Calculated properties

## SiBr3I surface species on a TaSi2(10-12) slab with silicon termination
r2SCAN+rVV10//rev-vdW-DF2 results
remark: the same calculation in rev-vdW-DF2 missed its lab check on binding energies
adsorption Gibbs free energy ΔG_ads(T, p) at T = 200 °C and p = 10 Pa, harmonic approximation: 0.77 eV
adsorption Gibbs free energy ΔG_ads(T, p) at T = 300 °C and p = 10 Pa, harmonic approximation: 1.04 eV
adsorption Gibbs free energy ΔG_ads(T, p) at T = 400 °C and p = 10 Pa, harmonic approximation: 1.30 eV

## Si(100)-(2×1), with one H on each dimer atom, C atom (in C9H24HfN3; bonded to 3 H and C; one of 3 alike) of the adsorbed product of the step Si-H* + Hf(NEtMe)4 → Si-Hf(NEtMe)3* + HNEtMe, coverage 0.85 per nm²
PBEsol ΔSCF on r2SCAN+rVV10 geometries results
remark: its lab check passed, but had no case like this; the product may have lower forms
C 1s core-electron binding energy (CEBE) from the adsorbate-free substrate's vacuum level on a scale anchored to one measured line: 290.09 eV

## gas-phase reaction SeHEt → SeH2 + C2H4
ωB97M-V//PBE0-D3(BJ) results
remark: not checked against measurements
ΔH_rxn at 298 K: 86.5 kJ mol⁻¹
reaction Gibbs free energy at 298 K and 1 bar: 47 kJ mol⁻¹
reaction Gibbs free energy at 500 K and 1 bar: 20 kJ mol⁻¹
reaction Gibbs free energy at 700 K and 1 bar: -7 kJ mol⁻¹

## oxygen–neon neutral-atom pair in isolation, lowest electronic state found, relative to the separated-atom limit
scalar-relativistic r2SCAN results
remark: not checked against measurements
pair interaction energy at an interatomic distance of 2.2 Å: 0.100 eV
pair interaction energy at an interatomic distance of 2.4 Å: 0.025 eV
pair interaction energy at an interatomic distance of 2.6 Å: -0.001 eV

## TiN(111) ending in a complete oxygen layer at the would-be nitrogen sites, with every third O atom bonded to H, reaction O-H* + MoO2Cl2 → O-MoO2Cl* + HCl at a full inhibitor layer of trimethoxy(propyl)silane (bound by Si(nPr)(OMe)3 + H* → SiC5H13O2* + CH4O; 1.8 per nm²), 1.62 nm² supercell, gas pressure 10 Pa
transition-state theory on r2SCAN+rVV10 results
remark: not checked against measurements; from a constrained structure, not a true saddle; other bonds change too; the adsorbed precursor is ionized, so this holds only at about one per cell; the products lie above the transition state; with estimated vibrations
Arrhenius Ea of the reaction from the adsorbed state at 400 °C: 0.21 eV
log10 of the prefactor of the reaction from the adsorbed state in s⁻¹ at 400 °C: 12.0
log10[k(400 °C)/s⁻¹] for the adsorbed precursor state reacting: 10.4

## perovskite SrTiO3 with 2 Al substituting for Ti and 1 O vacancy per 4 formula units, lowest-energy configuration in the search, zero-stress geometry, symmetry P4/mmm
r2SCAN+rVV10 results
remark: not checked against measurements
calculated Eg: 2.51 eV

## antipolar o-HfO2 (Pbca) doped with 6.25 cat.% Nb and with N on 3.12% of the anion sites, no applied stress, one SQS realization with cell contents Hf30Nb2O62N2
r2SCAN+rVV10 results
mean atomic charge of Nb from Bader analysis: 2.74 e
mean atomic charge of Hf from Bader analysis: 2.73 e
mean atomic charge of N from Bader analysis: -1.54 e
mean atomic charge of O from Bader analysis: -1.36 e

## fcc Ir in Fm-3m, Nb migration by the vacancy mechanism, path: the lowest for long-range travel, on Ir's site, paired with a vacancy of Ir
RPBE results
activation barrier for hopping: 2.44 eV

## gaseous Ge(GeH3)Cl3⁻, doublet, anion of: trichloro(germyl)germane
ωB97X-D3(BJ) results
E_ZPE: 0.720 eV
lowest harmonic vibrational frequency: 60 cm-1
highest vibrational frequency in the harmonic approximation: 2141 cm-1

## amorphous In-Ga-Zn oxide (In:Ga:Zn = 1:2:1), O atom (bonded to 1 In and 2 Ga; 3.95 Å from the defect) at an O vacancy holding two H (charge +2; as one H on metal and a hydroxyl; the missing O was bonded to 2 In, 1 Ga and 1 Zn; nearest metals Zn at 2.0 Å, Ga at 2.1 Å, In at 2.5 Å, In at 2.9 Å and Ga at 3.2 Å)
DFT-r2SCAN results
remark: such values missed their lab check; a learned potential made the glass
¹⁷O C_Q: 4.84 MHz
η (EFG): 0.40

## H-passivated Si0.75Ge0.25(001) with a 2×1 reconstruction, reaction H* + H* → H2(g) (recombinative desorption) at the two atoms of one dimer (Si-H and Si-H), 2.41 nm² simulation cell
r2SCAN+rVV10 results
remark: one random arrangement of the alloy
ZPE correction to Ea: -0.10 eV
ΔZPE of reaction (to separated products): -0.16 eV

## TlCu4S3 in P4/mmm, no. 123, at the r2SCAN equilibrium geometry
LAK + Boltzmann transport with a constant relaxation time results
remark: the same calculation in r2SCAN missed its lab check on Hall coefficients for a constant mean free path; so anisotropic that a polycrystal's value can lie far from the mean
ordinary Hall coefficient for B ∥ a and ωcτ ≪ 1 at 295 K (RH < 0 for electrons): 2.62 ×10⁻¹⁰ m³/C
ordinary weak-field Hall coefficient at 295 K with the field along the c axis (negative for electron-like carriers): 4.71 ×10⁻¹⁰ m³/C
direction-averaged initial slope dρ_H/dB of the ordinary Hall resistivity at 295 K (negative if electron-like): 3.32 ×10⁻¹⁰ m³/C